ordered Hf$_{0.5}$Zr$_{0.5}$O$_{2}$ (space group No. 7), Pd$_{\mathrm{i}}$ diffusion, an ordered alloy, path: the lowest for long-range travel along one line, charge +2 by HSE06 (remark: a rival form or path lies close; not checked against measurements) => activation volume for migration (positive when the barrier increases with pressure) 5.8 Å3, biaxial strain sensitivity of the activation energy for migration, (001) plane, tension positive -68 meV/%, change in migration barrier per unit tensile strain, uniaxial stress along [100] -27 meV/%
4H-SiC (space group No. 186), vacancy-assisted diffusion of substitutional Ge on Si sites, path: the lowest for long-range travel, charge 0 by HSE06 (remark: a rival form or path lies close; the pair may not be bound; not checked against measurements) => activation volume for migration (positive when the barrier increases with pressure) 10.8 Å3